First-principles data

Q: What does r2SCAN+rVV10 give for a shorted capacitor of polar (Pca21) Hf0.5Zr0.5O2 (111) between Ru(0001) electrodes (8 cation planes thick, ordered alloy, hcp Ru strained to fit the film, abrupt single-domain model, polarization counted from cubic fluorite) (remark: not checked against measurements)?
A: The out-of-plane zero-field polarization of the structure at the film center, relative to cubic fluorite is 34.0 μC/cm², the mid-film electric displacement is 34.5 μC/cm², the mid-film ε⊥ (vs. bulk clamped to the film's in-plane lattice) is 0.0 % and the mean cation–anion relative polar displacement along the plane normal in the bulk is 0.17 Å.

Task: estimate the RPBE + defect scattering theory result for the In interstitial in CoSi2 [Fm-3m] (remark: not checked against measurements; may not be converged with the cell's size).
Answer: residual resistivity per atomic percent in the dilute limit 8.39 μΩ cm per at.%

Q: What does PBEsol (partly with r2SCAN force constants) + T-matrix and Boltzmann transport give for Mo on Ge's site in diamond-cubic Ge [Fd-3m] (neutral, 2 unpaired electrons, 1e20 defects/cm³) (remark: the same calculation in r2SCAN missed its lab check; leaves out scattering by the defect's spin or reorientation; from a small supercell, whose images affect the defect strongly; the host's gap nearly or wholly closes in this functional)?
A: The lattice thermal conductivity at 300 K with a boundary scattering length of 20 nm is 5.64 W/mK, the lattice thermal conductivity at 300 K with a boundary scattering length of 100 nm is 10.3 W/mK and the lattice thermal conductivity at 300 K with a boundary scattering length of 1000 nm is 17.3 W/mK.

Q: What does one-shot HSE06 on r2SCAN+rVV10 orbitals and geometries give for a free-standing (0001) film of 2 cation layers cut from wurtzite (P63mc) ZnO (2×2 cell, with 2 × (OH⁻ added on the positive face and H⁺ added on the negative face) per 36 Å² cell) (remark: this method missed its lab check; sensitive to the arrangement of H; the k-mesh can miss a band edge)?
A: The IE from the bulk valence band edge (P⁺ face) is 5.31 eV and the ionisation energy I from bulk Ev at the surface with negative bound charge is 6.30 eV.

Q: What does r2SCAN give for an O atom (bonded to 3 Ga; 3.80 Å from the defect) at an O vacancy holding one H (charge -1; as H on metal; the missing O was bonded to 2 Ga and 2 Zn; nearest metals Ga at 1.4 Å, Ga at 1.7 Å, Ga at 2.1 Å, Ga at 3.0 Å and Ga at 3.6 Å) in amorphous Ga-Zn-O with Ga:Zn = 5:1 (remark: such values missed their lab check; a learned potential made the glass; metals trap two of the electrons, and in HSE06 such forms are almost never as stable as charge +1)?
A: The ¹⁷O quadrupolar coupling constant C_Q is 5.91 MHz and the asymmetry parameter η of the electric field gradient tensor is 0.57.

Task: estimate the optB88-vdW//rev-vdW-DF2 result for SiH3N(CH3)2 adsorbed on Si-terminated ZrSi2(021) (axes c < a < b) (remark: the same calculation in rev-vdW-DF2 missed its lab check on binding energies).
Answer: G_ads (harmonic), 10 Pa, 200 °C 0.41 eV, G_ads (harmonic), 10 Pa, 300 °C 0.71 eV and G_ads (harmonic), 10 Pa, 400 °C 1.01 eV

Task: estimate the PBEsol + defect scattering theory result for a native Si interstitial in Si2W [I4/mmm] (remark: not checked against measurements; only the initial slope, as a whole at.% may add far less; may not be converged with the cell's size; another form has nearly the same energy).
Answer: direction-averaged residual resistivity per atomic percent in the dilute limit 98.2 μΩ cm per at.%

Task: estimate the PBE0-D3(BJ)/SMD//B3LYP-D4 result for the aqueous Si(OSiH3)(OH)2-OSiH3 + H3PO4 reaction (Si–O cleavage, SiO2 cluster model) (3 added explicit waters, c(etchant) = 1 mol/L, along the associative path) (remark: this method missed its lab check; the change with temperature is unreliable).
Answer: log10 of the per-bond transition state theory rate in s⁻¹ at 80 °C in 1 M etchant 1.6 and log10 of the per-bond transition state theory rate in s⁻¹ at 160 °C in 1 M etchant 1.4